DFT results

tetragonal La$_2$Mn$_2$O$_3$Se$_2$ (space group I4/mmm) / r2SCAN and PBEsol+U / wavenumber ν̃ of the most intense IR line 294 cm^-1 / highest infrared intensity among the vibrational modes 2789 km/mol / total IR intensity 7469 km/mol / largest ω$_{LO}$ among the polar modes 525 cm^-1